Ru(0001), with a quarter layer of O in hcp hollows (2×2), C atom (bonded to H and 2 C, and to Ru of the surface) of intact adsorbed Pt(MeCp)Me3, coverage 0.99 per nm² / r²SCAN ΔSCF on r²SCAN+rVV10 geometries (remark: its lab check passed, but had no case like this; partly dissociated, with a bond stretched by over 18%) / C 1s binding energy (referenced to the Fermi level, calibrated to one measured line): 283.33 eV
ordered Ga<sub>0.125</sub>Al<sub>0.875</sub>N in No. 8, Pt<sub>Al</sub> center, chemically ordered alloy, 2a site, 4 N neighbors, mean bond length 1.90 Å / r2SCAN / QTAIM charge of the Pt atom with the defect in the -3 charge state: -0.63 e
bare W(110), reaction Hf(NO3)4 → HfN4O12* (with its ring open) at a full inhibitor layer of acetic acid (bound by AcOH → C2H3O2* + ½ H2; 7.4 per nm²), less one molecule per cell,, 1.48 nm² cell, gas at 10 Pa / transition-state theory on rev-vdW-DF2//r²SCAN+rVV10 (remark: not checked against measurements; a higher saddle may lie on the way; an unconfirmed saddle; the inhibitors move aside, over an unknown barrier; with estimated vibrations) / base-10 logarithm of the reverse rate coefficient in s⁻¹ at 250 °C: 1.4 / lg of the reactive collision probability at the surface at 250 °C: 0.0
methylated amorphous SiO2 (a model of SiOCH), with 2.8 Si-CH3 and 1.4 OH per nm², reaction O-H* + RuCpEt(CO)2 → O-RuEt(CO)2* + CpH (RuCpEt(CO)2 = dicarbonyl(cyclopentadienyl)(ethyl)ruthenium), 1.45 nm² cell, gas at 10 Pa / transition-state theory on ωB97M-V//r²SCAN+rVV10 (remark: not checked against measurements; one patch of a glass that a learned potential made; the slab may have a lower form) / E<sub>a</sub> for desorption of the gaseous product (Arrhenius, 250 °C): 1.00 eV / log10[k<sub>des</sub>(product) (s⁻¹)] at 250 °C: 7.9
C_N at the 180° domain wall parallel to (21-30) in hexagonal wurtzite AlN, IDB* model, kink interval 2½ cells, step mechanism: kink motion, charge: -1, wall area per defect: 123 Å² / r²SCAN on r²SCAN+rVV10 geometries (remark: not checked against measurements; uncorrected for its images' field, which can attract the wall) / barrier to the wall stepping through the defect in the more favorable direction: 1.104 eV / activation energy of the single wall step that crosses the defect, taken in the harder direction: 1.105 eV / largest overall uphill energy for the domain wall to get past the defect, easier of the two directions: 1.538 eV / overall barrier to wall passage through the defect, higher-barrier direction: 1.553 eV
aqueous Si(OSiH<sub>3</sub>)<sub>2</sub>(OH)-OSiH<sub>3</sub> + H<sub>2</sub>F<sub>3</sub>⁻ reaction (Si–O cleavage, SiO<sub>2</sub> cluster model), 3 extra explicit H2O, [etchant] = 1 M, associative pathway / B3LYP-D4/C-PCM (remark: this method missed its lab check) / free-energy increase ΔG at 25 °C between the two states identified by ωB97M-V as setting the barrier: 63.5 kJ/mol
Gd-doped polar orthorhombic ZrO<sub>2</sub> (Pca2₁) with Gd on 6.25% of cation sites and charge-compensating vacancies on 1.56% of O sites, (001) growth plane, +3% biaxial strain, disorder represented by a single quasi-random Zr<sub>30</sub>Gd<sub>2</sub>O<sub>63</sub> supercell / r²SCAN+rVV10 (remark: not checked against measurements; 4f levels left out) / computed E<sub>gap</sub> (counting any defect levels): 3.86 eV
a-InGaZnO<sub>4</sub> cooled at a rate of 270 × 10¹² K/s, O atom (bonded to 1 In and 2 Ga at 1.87 to 2.27 Å), pristine, quenched model 2 / r²SCAN with semicore states (remark: such values missed their lab check; a learned potential made the glass) / oxygen-17 quadrupolar coupling C_Q: 3.59 MHz
bixbyite diindium trioxide in No. 206, V<sub>In</sub> center, charge +1, spin 1, on the In site with 6 O at a mean 2.19 Å, about C1 symmetry, nucleus: In with 6 O at 2.07 to 2.29 Å, 2.29 Å from the atom with the most spin / PBEsol on HSE06 geometries (remark: a lower, rearranged state exists; the state is in doubt) / net spin within the atom's Voronoi cell: -0.004 electrons
In<sub>0.5</sub>Ga<sub>0.5</sub>P(001)-2×2:H, reaction SiH4(g) + H* → SiH3* + H2(g) (exchange with a surface group; the molecule's H atom bonds to the surface group's H atom, and the rest of the molecule stays on the surface) at a surface P atom, one H atom per surface dimer, 1.28 nm² supercell / HSE06-D3(BJ)//r²SCAN+rVV10 (remark: not checked against measurements; one random arrangement of the alloy) / activation energy from the adsorbed state: 1.65 eV / apparent activation energy (TS relative to the separated reactants): 1.26 eV / backward barrier from the adsorbed products: 1.27 eV / overall barrier height, largest energy difference between any state and a later, higher one, counting desorption: 1.65 eV
Mo(110) surface with a 1/2 ML (2×1) oxygen overlayer in threefold sites, Mo atom (in Cl4Mo; bonded to 4 Cl, and to 2 O of the surface) of reacted MoCl5 (split into Cl4Mo (on Mo and O) and Cl (on Mo)), at a coverage of 0.89/nm² / r²SCAN+rVV10 (remark: other products may be lower) / d<sub>min</sub>(Mo–Cl): 2.28 Å / distance from Mo to its farthest bonded Cl neighbor: 2.63 Å / length of the shortest bond from molybdenum to surface oxygen: 2.10 Å / maximum bond length r<sub>max</sub>(Mo–O_surf): 2.14 Å / z coordinate relative to the highest non-hydrogen atom of the slab without adsorbate: 1.7 Å
Rh in Fm-3m, cleavage through a sheet of interstitial N in the (111) plane, 4.0 N per nm² or 1 per 4 primitive cells of the plane, neutral cell, cut between atomic planes 2.19 Å apart / r2SCAN / rigid decohesion energy at an opening of 0.25 Å: 0.377 J/m^2 / rigid decohesion energy at an opening of 0.45 Å: 0.929 J/m^2 / rigid decohesion energy at an opening of 0.65 Å: 1.478 J/m^2 / rigid decohesion energy at an opening of 0.9 Å: 2.046 J/m^2 / rigid decohesion energy at an opening of 1.4 Å: 2.761 J/m^2 / rigid decohesion energy at an opening of 2.2 Å: 3.222 J/m^2
reaction IrF<sub>3</sub>(NH<sub>2</sub>)(g) + e⁻ → IrF<sub>3</sub>(g) + NH<sub>2</sub>⁺(g) + 2e⁻ / B2GP-PLYP-D3(BJ)//ωB97X-D3(BJ) (remark: not checked against measurements) / 0 K thermochemical limit for the reaction: 14.22 eV
Cu_2/Si<sub>0.5</sub>Ge<sub>0.5</sub>(100)-(2×1) with each surface dimer atom capped by one H, most stable configuration found, no reaction with the surface / r²SCAN+rVV10 (remark: this method missed its lab check; an atom lies within the surface; includes the cost of raising sunken adatoms to the surface; rests on an intact structure that is metastable against reacting with the surface) / E<sub>b</sub>/n relative to isolated adatoms (positive = attractive): 0.40 eV / ΔE for detaching one adatom to infinite separation on the surface: 0.79 eV
surface-fluorinated monoclinic HfO<sub>2</sub>(-111) (F coverage: 18.3 atoms/nm²), reaction Hf* + 4 F* + 3 H(Me2amd)(g) → Hf vacancy + HfF(Me2amd)3(g) + 3 HF(g) (Me2amd = N,N'-dimethylacetamidinate) at a top Hf atom (originally bonded to already come out onto the surface, 6.3 Å from its site, and has 6 F), 1.31 nm² cell of a rebuilt version of the surface / rev-vdW-DF2//r²SCAN+rVV10 (remark: r2SCAN+rVV10 missed its lab check on which materials etch; the surface has many rebuilt forms, and lower ones may exist; the surface is metastable, as it has a lower form) / overall reaction energy, normalized per atom removed: 3.56 eV
the reaction CHCHCHC* → CHCHC* + CH* on Al-terminated θ-CuAl2(001) / RPBE//rev-vdW-DF2 / activation energy (E<sub>a</sub>) relative to the adsorbed reactant state: 1.22 eV
β-Si<sub>3</sub>N<sub>4</sub>(0001), surface coverage 6.0 NH<sub>2</sub> nm⁻² and 6.0 NH nm⁻², reaction N-H* + SiH2Cl2 → N-SiH2Cl* + HCl (first ligand exchange), cell cross-section 1.50 nm² parallel to the surface / transition-state theory on r²SCAN+rVV10 (remark: this method missed its lab check on barriers; the products lie above the transition state; the saddle may be that of another motion) / log₁₀ of the first-order rate constant for reaction from the adsorbed state, in s⁻¹, at 300 °C: 9.7 / log₁₀ of the first-order rate constant for reaction from the adsorbed state, in s⁻¹, at 400 °C: 10.1
Zn in place of one Ni atom 0.1 Å below the Ni/Si-terminated NiSi(010) surface, axes b < a < c, Zn relaxes off the site / BEEF-vdW on rescaled rev-vdW-DF2 geometries (remark: the same calculation in rev-vdW-DF2 missed its lab check on pure metals) / energy to replace one nickel atom with zinc, using solid zinc and ferromagnetic solid nickel as reservoirs: 0.52 eV / E<sub>seg</sub> (vs. equivalent site 5.0 Å deep, negative when this site is preferred): -1.55 eV
diamond cubic elemental silicon in No. 227, B<sub>i</sub> center, charge -1, atom: B with 4 Si at 1.94 to 2.10 Å, part of the defect / r²SCAN ΔSCF (remark: such values missed their lab check, which had only other elements; one k-point can split like atoms by about 0.3 eV) / B 1s binding energy minus that of boron substituting for silicon in charge state -1: -0.55 eV / initial-state contribution to the B 1s core-level shift relative to substitutional B on the Si site in charge state -1: -0.36 eV / core-hole screening contribution to the B 1s binding-energy shift with respect to substitutional B_Si with charge -1: -0.19 eV
In-Ga-Zn oxide (amorphous, 4:1:1 metal atomic ratio), In atom (neighbours O at 2.08, 2.11, 2.17, 2.23, 2.39 and 2.54 Å; nearest metal In at 3.22 Å; 6.06 Å from the defect) at an O vacancy (charge +1; the missing O was bonded to 3 In and 2 Zn; nearest metals In at 2.4 Å, Zn at 2.4 Å, In at 2.5 Å, Zn at 2.5 Å and In at 2.6 Å) / HSE06 on r²SCAN geometries (remark: not checked against measurements; a learned potential made the glass; it may ionize in a larger cell; this method's Ga and In couplings were 30 to 70% too small in two measured radicals; the isotropic part lacks core polarization; this form is never the stable one in HSE06) / a<sub>iso</sub>(¹¹⁵In): 107 MHz / A<sub>min</sub>(¹¹⁵In) (hyperfine principal value of smallest magnitude): 105 MHz / principal ¹¹⁵In hyperfine coupling constant of intermediate magnitude: 105 MHz / A<sub>max</sub>(¹¹⁵In) (hyperfine principal value of largest magnitude): 110 MHz
a shorted capacitor of polar (Pca21) Hf0.5Zr0.5O2 (001) between Ta(110) electrodes, 8 cation planes thick, ordered alloy, bcc Ta strained to fit the film, abrupt single-domain model, polarization counted from cubic fluorite, at the interface that the polarization points toward / r²SCAN+rVV10 (remark: not checked against measurements) / area-normalised count of contacts from film hafnium to electrode tantalum: 18.9 per nm² / smallest interatomic separation between film-side Hf and electrode-side Ta: 2.96 Å / average Hf–Ta contact length (Hf in the film, Ta in the electrode): 3.51 Å
amorphous In-Ga-Zn oxide (In:Ga:Zn = 5:1:6), O atom (bonded to 1 In and 2 Ga at 1.85 to 2.17 Å), defect-free, quenched sample 3 / HSE06 on r²SCAN geometries (remark: such values missed their lab check; a learned potential made the glass) / oxygen-17 quadrupolar coupling C_Q: 5.89 MHz
In-Ga-Zn oxide (amorphous, 2:2:1 metal atomic ratio), O atom (bonded to 2 In and 2 Zn; 3.12 Å from the defect) at interstitial H (charge -1; as H on metal; nearest metals In at 1.8 Å, Ga at 1.9 Å, Zn at 3.3 Å, In at 3.4 Å and In at 3.4 Å) / r2SCAN (remark: not checked against measurements; a learned potential made the glass; usually not the lowest form at this charge; includes a lasting rearrangement of the glass; without the cell's charged background, about 0.2 eV higher per unit of positive charge; with the core hole its sign may differ) / initial-state ΔBE(O 1s) vs. the O mean in the defect-free film: -0.16 eV / initial-state oxygen 1s core-electron binding energy minus that of the same atom without the defect: -0.03 eV
amorphous In-Ga-Zn oxide (In:Ga:Zn = 1:1:2), O atom (bonded to 1 In, 1 Ga and 1 Zn; 2.66 Å from the defect) at an O vacancy (charge 0; the missing O was bonded to 2 Ga and 1 Zn; nearest metals Ga at 1.5 Å, Ga at 1.8 Å, Ga at 3.2 Å, Zn at 3.3 Å and Zn at 3.4 Å) / r2SCAN (remark: such values missed their lab check; a learned potential made the glass; includes a lasting rearrangement of the glass) / oxygen-17 quadrupolar coupling C_Q: -4.93 MHz / electric-field-gradient (EFG) asymmetry η: 0.89
gas-phase reaction Mg(NMe2)2 + NH3 → Mg(NH2)(NMe2) + HNMe2 / r²SCAN-D4//PBE0-D3(BJ) (remark: not checked against measurements; the saddle lies below the separated products; the reactants first form a complex; the barrier from the reactants' complex may be much higher) / H<sub>TS</sub> − ΣH(separated reactants) at 298 K, one step: -74.4 kJ/mol
reaction of TiBr<sub>4</sub> with HI to form TiBr<sub>3</sub>I and HBr in the gas phase / transition-state theory with Eckart tunneling on ωB97M-V//ωB97X-D3(BJ) (remark: this method missed its lab check on rates) / log10 of the per-collision reaction probability at 100 °C in the high-pressure limit: -13.3 / log10 of the per-collision reaction probability at 200 °C in the high-pressure limit: -11.1 / log10 of the per-collision reaction probability at 300 °C in the high-pressure limit: -9.6 / log10 of the per-collision reaction probability at 400 °C in the high-pressure limit: -8.5
isolated neutral Li–In atom pair, pair energy minus the sum of the isolated-atom energies, lowest state found / scalar-relativistic ωB97M-V (remark: not checked against measurements) / V(r = 0.1 Å): 9841.4 eV / V(r = 0.125 Å): 6783.6 eV / V(r = 0.15 Å): 4934.9 eV / V(r = 0.2 Å): 2931.4 eV / V(r = 0.25 Å): 1890.9 eV / V(r = 0.3 Å): 1259.8 eV
Pca2₁ HfO<sub>2</sub> with 25% Zr on the cation sites, stress-free, Hf<sub>24</sub>Zr<sub>8</sub>O<sub>64</sub> SQS supercell, one configuration / LDA / lattice parameter a: 5.190 Å / lattice parameter b: 4.987 Å / cell parameter c: 5.005 Å
gaseous GeMe3(CH2tBu), name: trimethyl(neopentyl)germane / binary-encounter-Bethe (BEB) theory on Hartree-Fock orbitals with an ωB97M-V threshold (remark: not checked against measurements) / σ<sub>max</sub> (total electron-impact ionization): 25.4 Å² / electron energy at the ionization cross section maximum: 72 eV
interstitial tellurium within the layer of free-standing single-layer 2H-WTe<sub>2</sub> / dielectric-dependent range-separated hybrid r²SCAN (remark: a charge is only barely stable) / equilibrium charge state at midgap: 0.00 e / upper limit of the stable charge-state range: 2 e / lowest stable charge state: -1 e
N on O's site in amorphous In-Ga oxide (In:Ga = 1:1), at an O site originally bonded to Ga at 1.81 Å, In at 2.05 Å, In at 2.21 Å / r2SCAN (remark: a learned potential made the glass; not checked against measurements, and a related check on crystals missed; one site in one model) / (+/-) defect level above the top of the valence band: 0.96 eV
4H-carborundum in No. 186, Na<sub>Si</sub> center, 4H, Si(k) site, neutral charge state, 3 unpaired electrons, defect concentration 1×10²⁰ cm⁻³ / HSE06 (partly with r²SCAN force constants) + T-matrix and Boltzmann transport (remark: the same calculation in r2SCAN missed its lab check; leaves out scattering by the defect's spin or reorientation; the change in the bonds probably reaches beyond the atoms calculated; from a small supercell, whose images affect the defect strongly) / phonon thermal conductivity normal to the c-axis at 300 K: 192 W/m-K / c-axis lattice thermal conductivity κ<sub>L</sub> at 300 K: 167 W/m-K